Simulation summary

Formula  Space group  Functional  Magnetic moment per atom [μB/atom]
KSnBr$_{2}$F  P2$_{1}$  r2SCAN  0.0